calcium titanium oxide (CaTi<sub>2</sub>O<sub>5</sub>) (Pmmn, #59) | HSE06 | theoretical bandgap energy 4.91 eV
Si<sub>35</sub>C<sub>37</sub> (Pm, #6) | HSE06 | theoretical bandgap energy 1.48 eV
Hf<sub>2</sub>N<sub>2</sub>Te (P4<sub>2</sub>/mmc, #131) | HSE06 | theoretical bandgap energy 1.25 eV
Ca<sub>3</sub>HgZn<sub>2</sub>Al<sub>10</sub>Te<sub>20</sub> (P1, #1) | HSE06 | theoretical bandgap energy 2.21 eV
ZnBeAsN<sub>3</sub> (Cc, #9) | HSE06 | theoretical bandgap energy 4.36 eV
silver gallium sulfide (AgGa<sub>5</sub>S<sub>8</sub>) (P-42m, #111) | HSE06 | theoretical bandgap energy 2.35 eV
nickel oxide (NiO) (Fm-3m, #225) | HSE06 | theoretical bandgap energy 4.58 eV; vs experiment: band gap 4.0 eV (rock-salt, approximate, gap for the d states)
AgIn3As2Se2 (P-4m2) | r²SCAN+rVV10 | theoretical bandgap energy 0.00 eV